DFT results

crystal; symmetry; system; functional; remark; result
Li3Ba2NbN4 (001) surface; C2/c; thickness t = 4.8 Å; optB88-vdW; doubtful: it includes the strain energy of another functional's geometry; surface energy 0.95 J/m2
MgSc2Ge2; P4/mbm; -; r²SCAN+SOC; -; electronic DOS in a window of about ±0.4 eV centered on the Fermi energy 0.324 states/eV per atom